When S_N defect in a freestanding h-BN monolayer is calculated with r²SCAN+rVV10 (remark: depends on the cell's size; a lower bound, as the guest's own compounds aren't counted; not checked against measurements), the formation energy when neutral (B-rich, with S from α-S) is 2.29 eV and the formation energy when neutral (N-rich, with S from α-S) is 4.98 eV. When substitutional C on the P site in freestanding single-layer black phosphorus is calculated with rev-vdW-DF2 (remark: not checked against measurements), the formation energy when neutral (from graphite and black P) is 1.81 eV and the formation energy when neutral (with P from the monolayer itself and the rest from the elements) is 1.91 eV.